Computed values

1. Zn5Sn (space group R32, #155): optB88-vdW (remark: doubtful: the cells may differ in a second way, such as a distortion that only some of them made, so their differences needn't come from the stated change) density of states within about 0.2 eV of the Fermi level 0.235 states/eV per atom
2. RuAl2 (space group I4/mmm), +1% uniaxial strain along [100]: SCAN (remark: without LO-TO splitting) top optical phonon 463 cm⁻¹
3. Ba2ZrSnO6 (space group P4/mmm, #123): PET-MAD-S 1.6 (machine-learned potential) volume 14.5 Å³ per atom
4. CdSiN2 (space group P3m1, #156): SevenNet-l3i5 (machine-learned potential) shear modulus (Hill average) 55.73 GPa, Young's modulus (Hill average) 147.4 GPa, elastic constant C11 198.6 GPa, elastic constant C12 89.98 GPa, elastic constant C13 93.57 GPa, elastic constant C33 320.0 GPa
5. CoNi3Si4 (space group Pm, #6), uniaxial strain ∥ [010]: +1%: GGA-PBE longest distance from Co to its first shell of neighbours 2.356 Å, mean transverse strain -0.450 %
6. Hf2TiS6, 2D sheet, ε_biax = +1.5% in plane: rev-vdW-DF2 electron affinity 5.74 eV
7. CuGaO2 (space group Cmc2_1, #36), uniaxial strain ∥ [001]: +1.6%: rev-vdW-DF2 lattice constant a 3.198 Å, lattice constant b 5.815 Å, lattice constant c 10.16 Å, density 5.812 g/cm³, mean distance to the nearest neighbour 1.891 Å, shortest distance from Ga to its first shell of neighbours 1.838 Å [lab value: unstrained CuGaO2 (R-3m): density = 6.034 g/cm³ (X-ray)]
8. GeSi3 (space group R-3m): SevenNet-0 (machine-learned potential) volume 21.1 Å³ per atom